{"formula": "amorphous InGaZnO_x (In/Ga/Zn molar ratio 3/2/1)", "case": "In atom (bonded to 5 O; 3.94 Å from the defect) at an O vacancy holding one H (charge -1; as H on metal; the missing O was bonded to 2 In, 1 Ga and 1 Zn; nearest metals Ga at 1.6 Å, In at 2.1 Å, In at 2.2 Å, Zn at 2.9 Å and Zn at 3.0 Å)", "xc": "r²SCAN", "remark": "not checked against measurements; a learned potential made the glass; it may ionize in a larger cell; metals trap two of the electrons, and in HSE06 such forms are almost never as stable as charge +1; without the cell's charged background, about 0.2 eV higher per unit of positive charge; with the core hole its sign may differ", "ΔEB(In 1s, initial state) with respect to the pristine-film In average [eV]": 0.45, "In 1s BE shift (initial state only, same atom, defective minus pristine) [eV]": 0.03}
{"formula": "amorphous InGaZnO_x (In/Ga/Zn molar ratio 1/4/1)", "case": "In atom (bonded to 6 O; to 5 O without the defect; 3.84 Å from the defect) at an O vacancy (charge 0; the missing O was bonded to 1 In, 1 Ga and 1 Zn; nearest metals Ga at 1.5 Å, In at 1.8 Å, Zn at 2.5 Å, Ga at 3.3 Å and Ga at 3.5 Å)", "xc": "r²SCAN", "remark": "not checked against measurements; a learned potential made the glass; with the core hole its sign may differ", "ΔEB(In 1s, initial state) with respect to the pristine-film In average [eV]": 0.36, "In 1s BE shift (initial state only, same atom, defective minus pristine) [eV]": 0.15}
{"formula": "amorphous In-Zn-O with In:Zn = 1:1", "case": "In atom (bonded to 6 O; 3.75 Å from the defect) at an O vacancy holding one H (charge +1; as H on metal; the missing O was bonded to 2 In and 2 Zn; nearest metals Zn at 1.9 Å, In at 2.1 Å, Zn at 2.6 Å, In at 3.0 Å and In at 3.6 Å)", "xc": "r²SCAN", "remark": "not checked against measurements; a learned potential made the glass; without the cell's charged background, about 0.2 eV higher per unit of positive charge; with the core hole its sign may differ", "ΔEB(In 1s, initial state) with respect to the pristine-film In average [eV]": 0.27, "In 1s BE shift (initial state only, same atom, defective minus pristine) [eV]": 0.04}
{"formula": "amorphous In-Ga-Zn oxide (In:Ga:Zn = 3:1:1)", "case": "In atom (bonded to 6 O; 2.49 Å from the defect) at interstitial H (charge -1; as a hydroxyl; nearest metals Zn at 2.3 Å, In at 2.4 Å, In at 2.5 Å, In at 3.0 Å and In at 3.2 Å)", "xc": "r²SCAN", "remark": "not checked against measurements; a learned potential made the glass; it may ionize in a larger cell; metals trap two of the electrons, and in HSE06 such forms are almost never as stable as charge +1; without the cell's charged background, about 0.2 eV higher per unit of positive charge; with the core hole its sign may differ", "ΔEB(In 1s, initial state) with respect to the pristine-film In average [eV]": -0.21, "In 1s BE shift (initial state only, same atom, defective minus pristine) [eV]": -0.56}
{"formula": "amorphous In-Ga-O with In:Ga = 1:2", "case": "In atom (bonded to 6 O; to 5 O without the defect; 2.83 Å from the defect) at interstitial H (charge -1; as a hydroxyl; nearest metals Ga at 2.5 Å, Ga at 2.6 Å, In at 2.6 Å, Ga at 2.8 Å and In at 2.8 Å)", "xc": "r²SCAN", "remark": "not checked against measurements; a learned potential made the glass; metals trap two of the electrons, and in HSE06 such forms are almost never as stable as charge +1; includes a lasting rearrangement of the glass; without the cell's charged background, about 0.2 eV higher per unit of positive charge; with the core hole its sign may differ", "ΔEB(In 1s, initial state) with respect to the pristine-film In average [eV]": 0.27, "In 1s BE shift (initial state only, same atom, defective minus pristine) [eV]": 0.28}
{"formula": "glassy In2O3", "case": "In atom (bonded to 6 O; 3.72 Å from the defect) at an O vacancy with one H 2.6 Å away (charge -1; as H on metal; the missing O was bonded to 4 In; the metals nearest to the vacant site are In at 1.8 Å, In at 2.1 Å, In at 2.3 Å, In at 3.0 Å and In at 3.9 Å)", "xc": "r²SCAN", "remark": "not checked against measurements; a learned potential made the glass; it may ionize in a larger cell; metals trap two of the electrons, and in HSE06 such forms are almost never as stable as charge +1; without the cell's charged background, about 0.2 eV higher per unit of positive charge; with the core hole its sign may differ", "ΔEB(In 1s, initial state) with respect to the pristine-film In average [eV]": 0.24, "In 1s BE shift (initial state only, same atom, defective minus pristine) [eV]": 0.08}
{"formula": "amorphous InGaZnO_x (In/Ga/Zn molar ratio 2/1/3)", "case": "In atom (bonded to 6 O; 2.68 Å from the defect) at interstitial H (charge +1; as a hydroxyl; nearest metals In at 2.7 Å, In at 2.8 Å, Zn at 2.8 Å, Zn at 2.8 Å and Ga at 3.1 Å)", "xc": "r²SCAN", "remark": "not checked against measurements; a learned potential made the glass; includes a lasting rearrangement of the glass; without the cell's charged background, about 0.2 eV higher per unit of positive charge; with the core hole its sign may differ", "ΔEB(In 1s, initial state) with respect to the pristine-film In average [eV]": 0.35, "In 1s BE shift (initial state only, same atom, defective minus pristine) [eV]": 0.14}
{"formula": "amorphous In-Zn-O with In:Zn = 2:1", "case": "In atom (bonded to 5 O; 3.36 Å from the defect) at an O vacancy (charge 0; the missing O was bonded to 3 In; nearest metals In at 1.3 Å, In at 1.7 Å, In at 3.4 Å, Zn at 3.5 Å and In at 3.5 Å)", "xc": "r²SCAN", "remark": "not checked against measurements; a learned potential made the glass; the structure isn't a minimum in HSE06; it may ionize in a larger cell; includes a lasting rearrangement of the glass; with the core hole its sign may differ", "ΔEB(In 1s, initial state) with respect to the pristine-film In average [eV]": -0.17, "In 1s BE shift (initial state only, same atom, defective minus pristine) [eV]": -0.03}
{"formula": "amorphous InGaZnO_x (In/Ga/Zn molar ratio 10/1/1)", "case": "In atom (bonded to 5 O; to 6 O without the defect; 2.86 Å from the defect) at an O vacancy (charge 0; the missing O was bonded to 3 In and 1 Ga; nearest metals Ga at 1.7 Å, In at 1.9 Å, In at 2.4 Å, In at 2.9 Å and In at 3.5 Å)", "xc": "r²SCAN", "remark": "not checked against measurements; a learned potential made the glass; with the core hole its sign may differ", "ΔEB(In 1s, initial state) with respect to the pristine-film In average [eV]": 0.13, "In 1s BE shift (initial state only, same atom, defective minus pristine) [eV]": 0.21}
{"formula": "amorphous InGaZnO_x (In/Ga/Zn molar ratio 4/1/1)", "case": "In atom (with a share of the trapped electrons; neighbours O at 2.09, 2.14, 2.15 and 2.20 Å; nearest metal In at 2.77 Å; 5.42 Å from the defect) at interstitial H (charge -1; as a hydroxyl; nearest metals Ga at 2.5 Å, Ga at 2.5 Å, In at 2.6 Å, In at 2.7 Å and In at 2.8 Å)", "xc": "r²SCAN", "remark": "not checked against measurements; a learned potential made the glass; the structure isn't a minimum in HSE06; metals trap two of the electrons, and in HSE06 such forms are almost never as stable as charge +1; without the cell's charged background, about 0.2 eV higher per unit of positive charge; with the core hole its sign may differ", "ΔEB(In 1s, initial state) with respect to the pristine-film In average [eV]": 0.22, "In 1s BE shift (initial state only, same atom, defective minus pristine) [eV]": -0.12}
{"formula": "amorphous InGaZnO_x (In/Ga/Zn molar ratio 1/1/4)", "case": "In atom (bonded to 5 O; to 6 O without the defect; 3.95 Å from the defect) at interstitial H (charge -1; as H on metal; nearest metals Zn at 1.9 Å, In at 1.9 Å, Zn at 2.2 Å, Zn at 2.5 Å and Zn at 3.2 Å)", "xc": "r²SCAN", "remark": "not checked against measurements; a learned potential made the glass; usually not the lowest form at this charge; includes a lasting rearrangement of the glass; without the cell's charged background, about 0.2 eV higher per unit of positive charge; with the core hole its sign may differ", "ΔEB(In 1s, initial state) with respect to the pristine-film In average [eV]": 0.01, "In 1s BE shift (initial state only, same atom, defective minus pristine) [eV]": -0.06}
{"formula": "amorphous InGaZnO4 with a low mass density of 4.75 g cm⁻³", "case": "In atom (bonded to 5 O; 3.70 Å from the defect) at an O vacancy holding one H (charge -1; as H on metal; the missing O was bonded to 3 In; nearest metals In at 1.7 Å, In at 1.7 Å, In at 2.2 Å, Zn at 3.1 Å and Zn at 3.3 Å)", "xc": "r²SCAN", "remark": "not checked against measurements; a learned potential made the glass; it may ionize in a larger cell; metals trap two of the electrons, and in HSE06 such forms are almost never as stable as charge +1; without the cell's charged background, about 0.2 eV higher per unit of positive charge; with the core hole its sign may differ", "ΔEB(In 1s, initial state) with respect to the pristine-film In average [eV]": 0.10, "In 1s BE shift (initial state only, same atom, defective minus pristine) [eV]": 0.17}
{"formula": "amorphous InGaZnO_x (In/Ga/Zn molar ratio 1/1/2)", "case": "In atom (bonded to 5 O; to 6 O without the defect; 2.95 Å from the defect) at interstitial H (charge -1; as a hydroxyl; nearest metals Zn at 2.5 Å, Zn at 2.6 Å, Ga at 2.7 Å, In at 2.9 Å and Zn at 3.0 Å)", "xc": "r²SCAN", "remark": "not checked against measurements; a learned potential made the glass; metals trap two of the electrons, and in HSE06 such forms are almost never as stable as charge +1; includes a lasting rearrangement of the glass; without the cell's charged background, about 0.2 eV higher per unit of positive charge; with the core hole its sign may differ", "ΔEB(In 1s, initial state) with respect to the pristine-film In average [eV]": 0.48, "In 1s BE shift (initial state only, same atom, defective minus pristine) [eV]": 0.40}
{"formula": "amorphous InGaZnO_x (In/Ga/Zn molar ratio 5/1/3)", "case": "In atom (bonded to 6 O; to 5 O without the defect; 3.89 Å from the defect) at an O vacancy holding two H (charge +2; as one H on metal and a hydroxyl; the missing O was bonded to 2 In and 2 Zn; nearest metals In at 1.9 Å, Zn at 2.1 Å, Zn at 2.2 Å, In at 2.6 Å and Zn at 3.7 Å)", "xc": "r²SCAN", "remark": "not checked against measurements; a learned potential made the glass; without the cell's charged background, about 0.2 eV higher per unit of positive charge; with the core hole its sign may differ", "ΔEB(In 1s, initial state) with respect to the pristine-film In average [eV]": 0.28, "In 1s BE shift (initial state only, same atom, defective minus pristine) [eV]": 0.10}
{"formula": "amorphous In-Zn-O with In:Zn = 1:3", "case": "In atom (bonded to 5 O; 2.98 Å from the defect) at an O vacancy holding two H (charge +2; as one H on metal and a hydroxyl; the missing O was bonded to 1 In and 3 Zn; nearest metals In at 1.9 Å, Zn at 2.2 Å, Zn at 2.2 Å, Zn at 2.3 Å and In at 3.3 Å)", "xc": "r²SCAN", "remark": "not checked against measurements; a learned potential made the glass; without the cell's charged background, about 0.2 eV higher per unit of positive charge; with the core hole its sign may differ", "ΔEB(In 1s, initial state) with respect to the pristine-film In average [eV]": 0.43, "In 1s BE shift (initial state only, same atom, defective minus pristine) [eV]": 0.02}
{"formula": "amorphous In-Zn-O with In:Zn = 5:1", "case": "In atom (bonded to 5 O; 2.65 Å from the defect) at interstitial H (charge -1; as a hydroxyl; nearest metals Zn at 2.6 Å, In at 2.6 Å, In at 2.7 Å, In at 2.8 Å and In at 2.8 Å)", "xc": "r²SCAN", "remark": "not checked against measurements; a learned potential made the glass; it may ionize in a larger cell; metals trap two of the electrons, and in HSE06 such forms are almost never as stable as charge +1; includes a lasting rearrangement of the glass; without the cell's charged background, about 0.2 eV higher per unit of positive charge; with the core hole its sign may differ", "ΔEB(In 1s, initial state) with respect to the pristine-film In average [eV]": 0.17, "In 1s BE shift (initial state only, same atom, defective minus pristine) [eV]": 0.31}